r2SCAN+rVV10 run on Mg8Al (space group C2/m) finished: shear modulus = 18 GPa, Young's modulus = 48 GPa
r2SCAN+U run on Mg3NiO4 (space group R-3m) finished: shear modulus = 128 GPa, Young's modulus = 310 GPa
r²SCAN run on monoclinic Co15GaB16 (space group Cm, no. 8) finished: shear modulus = 142 GPa, Young's modulus = 369 GPa
r²SCAN run on rhombohedral Sr6CaSn(BO3)6 (space group R-3, no. 148) finished: shear modulus = 44 GPa, Young's modulus = 111 GPa
r²SCAN run on monoclinic BiScSe3 (space group P2_1/m, no. 11) finished: shear modulus = 11 GPa, Young's modulus = 27 GPa
r²SCAN run on KRh4Ge6 (space group I-42m) finished: shear modulus = 57 GPa, Young's modulus = 149 GPa
r²SCAN run on orthorhombic Pd4Ag3 (space group Immm, no. 71) finished: shear modulus = 48 GPa, Young's modulus = 129 GPa
r2SCAN+rVV10 run on monoclinic Ag2ZnGeTe3S (space group Cm, no. 8) finished: shear modulus = 16 GPa, Young's modulus = 43 GPa
r²SCAN run on orthorhombic Ca2Al2Sn2O9 (space group Pbcn, no. 60) finished: shear modulus = 67 GPa, Young's modulus = 173 GPa
GGA-PBEsol run on Ti6ZnSn (space group P-6m2) finished: shear modulus = 53 GPa, Young's modulus = 140 GPa
r²SCAN run on Y2AuAl6Ge4 (space group R-3m) finished: shear modulus = 50 GPa, Young's modulus = 126 GPa
r²SCAN run on cubic NiMn2S4 (space group Fd-3m, no. 227) finished: shear modulus = 40 GPa, Young's modulus = 102 GPa
r²SCAN run on MgIr6Al5 (space group Immm) finished: shear modulus = 141 GPa, Young's modulus = 352 GPa
r2SCAN+rVV10 run on Zr3Ga3Al (space group C2/m) finished: shear modulus = 79 GPa, Young's modulus = 195 GPa
r²SCAN run on monoclinic Y8C3O2 (space group C2/m, no. 12) finished: shear modulus = 54 GPa, Young's modulus = 134 GPa
r²SCAN run on trigonal Li2CaO2 (space group P-3m1, no. 164) finished: shear modulus = 75 GPa, Young's modulus = 180 GPa